Compound; Symmetry; Theory; Average volume per atom [Å³/atom]
NaMoRe2O6; P-1, No. 2; r²SCAN+rVV10; 12.4
Cs3Li2Al3TiF18; R3m, No. 160; r²SCAN; 16.5